DFT results

- IrO(CH2CHCH2)* fragmentation step giving IrO* + CH2CHCH2* on an Ir(111) slab: harmonic transition-state theory on RPBE//rev-vdW-DF2 log₁₀ of the forward rate constant kf (s⁻¹) at 200 °C 8.1, log₁₀ of the forward rate constant kf (s⁻¹) at 300 °C 8.9, log₁₀ of the forward rate constant kf (s⁻¹) at 400 °C 9.5, log10 of the reverse rate coefficient in s⁻¹ per surface site at 300 °C, for unit coverages of the reacting species 3.3
- a-SiO2 with 4.1 OH/nm², reaction O-H* + (O)2Si(OEt)2* → (O)3Si(OEt)* + EtOH (later ligand exchange; following O-H* + Si(OEt)4 → O-Si(OEt)3* + EtOH and then O-H* + O-Si(OEt)3* → (O)2Si(OEt)2* + EtOH; the grafted Si is bonded to two O of the surface), 1.45 nm² supercell: transition-state theory on ωB97M-V//r2SCAN+rVV10 with a CCSD(T) cluster correction (remark: r2SCAN+rVV10 missed its lab check on barriers; may be largely strain; one patch of a glass that a learned potential made) base-10 logarithm of the barrier-crossing rate constant in s⁻¹ at 100 °C -12.3, base-10 logarithm of the barrier-crossing rate constant in s⁻¹ at 200 °C -7.0, base-10 logarithm of the barrier-crossing rate constant in s⁻¹ at 300 °C -3.6, base-10 logarithm of the barrier-crossing rate constant in s⁻¹ at 400 °C -1.2
- CO* adlayer on Ni–Si-terminated NiSi(010) (cell axes b < a < c), supercell area of 1.16 nm²: r2SCAN+rVV10//rev-vdW-DF2 (remark: not checked against measurements) mean adsorption energy per adsorbate at 12.1 per nm² (negative values mean binding) -1.06 eV, mean adsorption energy per adsorbate at 13.9 per nm² (negative values mean binding) -0.93 eV
- CH3C(C)O(ads) → CH3CO(ads) + C(ads) on Ni(111): r2SCAN+rVV10//rev-vdW-DF2 (remark: not checked against measurements) reaction energy E_rxn, non-interacting separate adsorbates 0.60 eV
- Ru(CO)* on CO-precovered Ru(0001), 7.9 CO nm⁻², supercell area of 1.02 nm²: rev-vdW-DF2 (remark: this method missed its lab check on clean surfaces; an adsorbed state may be short-lived) formation energy referenced to solid Ru and gas-phase CH4, H2O and H2 2.94 eV, change in E_ads with respect to the pristine surface (positive = less strongly bound) 0.68 eV
- amorphous InGaZnO4 (a-InGaZnO4), Zn atom (bonded to 4 O; 2.58 Å from the defect) at interstitial H (charge -1; as H on metal; nearest metals Zn at 1.6 Å, In at 1.9 Å, Zn at 2.6 Å, Ga at 3.0 Å and In at 3.3 Å): r2SCAN (remark: such values missed their lab check; a learned potential made the glass; usually not the lowest form at this charge) ⁶⁷Zn NQCC (C_Q) 42.9 MHz, quadrupolar asymmetry parameter ηQ 0.81
- gaseous GeF4(NCMe), name: (acetonitrile)tetrafluorogermanium: binary-encounter-Bethe (BEB) theory on Hartree-Fock orbitals with an ωB97M-V threshold (remark: not checked against measurements) total electron-impact ionization cross section at 15 eV 0.193 Å², total electron-impact ionization cross section at 20 eV 1.44 Å², total electron-impact ionization cross section at 30 eV 5.16 Å², total electron-impact ionization cross section at 50 eV 9.17 Å², total electron-impact ionization cross section at 70 eV 10.8 Å², total electron-impact ionization cross section at 100 eV 11.4 Å²
- gaseous ZnI, name: zinc monoiodide: ωB97M-V without VV10//ωB97X-D3(BJ) (remark: not checked against measurements) static isotropic electronic polarizability α_iso 10.6 Å³
- hydroxylated MgO(111) with 13.1 bridging OH groups nm⁻², reaction OH* + CF3COOH → O2CCF3* + H2O (surface group's replacement), 0.91 nm² supercell: r2SCAN+rVV10 (remark: the saddle covers only a later part of the step; the saddle may be that of another motion) TS distance between the H and O atoms that become bonded 0.96 Å, TS distance between the Mg and O atoms that become bonded 3.77 Å, R(O-H) in the transition-state geometry, bond broken 2.48 Å, TS bond length r(Mg–O), shortest of 3 bonds broken in the reaction 3.31 Å, TS bond length r(Mg–O), longest of 3 bonds broken in the reaction 4.14 Å, minimum possible magnitude of the imaginary frequency at the saddle point 94 cm^-1
- PdAsS in P213, no. 198, r²SCAN geometry: HSE06 ρλ at constant λ 23.7 ×10⁻¹⁶ Ω m²
- P_ad on free-standing ML 2H-MoTe2: HSE06 (remark: not checked against measurements) formation energy when neutral (from black P) 2.92 eV
- anatase TiO2(101) fluorinated to 10.3 F per nm², ligand transfer F* + TiCl4 → Cl* + TiFCl3, which hands Cl to a top Ti atom (originally bonded to 4 O and 2 F), 1.16 nm² supercell: transition-state theory on HSE06-D3(BJ)//r2SCAN+rVV10 (remark: r2SCAN+rVV10 missed its lab check on barriers; a lower path may exist) log10(rate/s⁻¹) per free site, from the gas at 1 Torr and 150 °C -3.3, log10(rate/s⁻¹) per free site, from the gas at 1 Torr and 250 °C -2.5, log10(rate/s⁻¹) per free site, from the gas at 1 Torr and 350 °C -1.9, log10 k_ads→TS (s⁻¹) at 150 °C, adsorbed state as reactant 1.9, log10 k_ads→TS (s⁻¹) at 250 °C, adsorbed state as reactant 3.8, log10 k_ads→TS (s⁻¹) at 350 °C, adsorbed state as reactant 5.1
- V_O filled by one H in amorphous Ga-Zn-O, Ga:Zn = 1:5, mean value over the sites: HSE06 (remark: a learned potential made the glass; not checked against measurements) lowest Eb, metal-bound H → OH, single hop, charge +1 1.37 eV, smallest activation energy for an elementary H jump between metal cations, charge state +1 1.51 eV
- gaseous GeCl⁻, triplet, anion of: chlorogermylidyne radical: PBE0-D3(BJ)//ωB97X-D3(BJ) (remark: the singlet is spin-contaminated, so the true gap is probably about twice this) electronic energy of the singlet state with respect to the triplet state 0.24 eV
- diamond cubic elemental silicon in Fd-3m, no. 227, complex of In at a substitutional site and a C interstitial defect, charge -1, Cs symmetry, local vibrational mode: the highest of 3: RPBE at r2SCAN's lattice harmonic vibrational frequency (64-site supercell, single k-point) 1087 cm^-1
- one Mg atom on free-standing graphene with a six-atom hole (one ring) whose 6 rim atoms each carry one F: rev-vdW-DF2 on r2SCAN+rVV10 geometries (remark: not checked against measurements; a lower state that displaces an atom of the sheet isn't counted) barrier to cross the sheet from its most stable binding site 1.13 eV